DFT results

Pt2Ni2GeSi3 in P4mm, #99, biaxially strained by +2% in the (001) plane, cell otherwise fixed | LDA | electronic DOS in a window of about ±0.2 eV centered on the Fermi energy 0.288 states/eV per atom
VNbO4 in Cmmm, +1% biaxial strain in the (001) plane | PBEsol | electronic DOS in a window of about ±0.2 eV centered on the Fermi energy 0.535 states/eV per atom | spin polarization near the Fermi level 80.96 % | max. atomic spin moment ms 1.459 μB | elastic strain energy 2.220 meV/atom | mean biaxial stress (tension positive) 3.698 GPa
MnCo4Ni3 in P-4m2, #115, uniaxial strain ∥ [001]: +2%, transverse dimensions constant | PBE | electronic DOS in a window of about ±0.2 eV centered on the Fermi energy 1.053 states/eV per atom | spin polarization near the Fermi level -57.17 % | max. atomic spin moment ms 3.057 μB | elastic strain energy 3.035 meV/atom | uniaxial normal stress (compression negative) 5.172 GPa
NiAs-type chromium monotelluride, [11-20], [0001] shear strain component = +0.75% | PBE | electronic DOS in a window of about ±0.2 eV centered on the Fermi energy 0.558 states/eV per atom | average electron speed at the Fermi level 3.741 10⁵ m/s | spin polarization near the Fermi level 41.75 % | max. atomic spin moment ms 3.361 μB | elastic strain energy 0.117 meV/atom | τ 0.215 GPa [expt.: unstrained CrTe (NiAs type, P63/mmc): ordered moment 2.45 μB (for Cr)]
2H-niobium diselenide | LDA | electronic DOS in a window of about ±0.2 eV centered on the Fermi energy 0.905 states/eV per atom
Fe3NiAs4 in Pm | PBE (remark: doubtful) | electronic DOS in a window of about ±0.2 eV centered on the Fermi energy 0.495 states/eV per atom
Ni2SeS in P-6m2, #187, under uniaxial strain of +3% in the [1-100] direction | PBE | electronic DOS in a window of about ±0.2 eV centered on the Fermi energy 0.654 states/eV per atom | average electron speed at the Fermi level 3.518 10⁵ m/s | elastic strain energy 2.336 meV/atom | uniaxial normal stress (compression negative) 1.636 GPa
TaWNb in Amm2, on the lattice of TaWMo | LDA | electronic DOS in a window of about ±0.2 eV centered on the Fermi energy 0.912 states/eV per atom